Within HSE06 on r2SCAN geometries, an O atom (bonded to 2 Ga and 1 Zn; to 1 In, 2 Ga and 1 Zn without the defect; 2.33 Å from the defect) at interstitial H (charge -1; as a hydroxyl; nearest metals Zn at 2.6 Å, Zn at 2.6 Å, In at 2.7 Å, Ga at 2.8 Å and Ga at 3.1 Å) in low-density amorphous structure of InGaZnO4 at 4.75 grams per cubic centimetre (remark: such values missed their lab check; a learned potential made the glass; metals trap two of the electrons, and in HSE06 such forms are almost never as stable as charge +1; the sign means little, as η is near 1) is found to have a C_Q(¹⁷O) of -4.37 MHz.